Simulation summary

[HSE06 hybrid DFT] InAuZrTe3 in P21/m, (010) surface, 8.1 Å film: electron affinity (EA) = 4.22 eV
[r2SCAN+rVV10] ordered Cd0.4Hg0.4Zn0.2Se in I-4m2, #119, (100)-oriented surface, 8.5 Å film: electron affinity (EA) = 4.53 eV
[HSE06 hybrid DFT] ordered Ga0.2Al0.8P0.4Sb0.6 in Cm, #8, (010)-oriented surface, 6.2 Å film: electron affinity (EA) = 4.81 eV
[r2SCAN meta-GGA] ZnCaAs in C2/m, #12, (010)-oriented surface, 8.4 Å film: electron affinity (EA) = 2.67 eV
[HSE12s] KNO2 in P21/c, #14, (001)-oriented surface, 16.8 Å film: electron affinity (EA) = 1.62 eV
[BEEF-vdW] Al2BaS4 in I422, #97, (100)-oriented surface, 7.7 Å film: electron affinity (EA) = 3.33 eV
[HISS] MgCN2 in I-42d, (110) surface, 9.5 Å film (remark: doubtful: the cells may differ in a second way, such as a distortion that only some of them made, so their differences needn't come from the stated change): electron affinity (EA) = 1.80 eV
[DFT (PBEsol)] TlMnSbI6 in P312, (11-20) surface, 11.3 Å film: electron affinity (EA) = 4.24 eV
[EV93] LiPF6 in Fm-3m, #225, (001)-oriented surface, 14.6 Å film: electron affinity (EA) = 1.75 eV
[DFT (PBEsol)] SnRaF6 in R-3, #148, (11-20)-oriented surface, 3.8 Å film: electron affinity (EA) = 3.37 eV
[LAK] TlCl in Fm-3m, #225, (001)-oriented surface, 9.5 Å film: electron affinity (EA) = 2.67 eV
[DFT (PBEsol)] PdZrSrTe3 in P21/m, #11, (010)-oriented surface, 8.2 Å film: electron affinity (EA) = 3.94 eV
[r2SCAN+D4] NaHS in R3m, #160, (11-20)-oriented surface, 11.1 Å film: electron affinity (EA) = 1.79 eV
[DFT (PBEsol)] ScOBr, neutral Br vacancy in a sheet, 24-atom cell (remark: doubtful): electron affinity (EA) = 3.92 eV
[r2SCAN+SOC] GaGe2Sb in I-42d, #122, (110)-oriented surface, 4.2 Å film: electron affinity (EA) = 4.71 eV
[HSEsol] ZrMgN2, (001) surface slab, about 11 Å thick ({11-20} on the underlying hexagonal axes), with Ca for the outermost Mg: electron affinity (EA) = 1.39 eV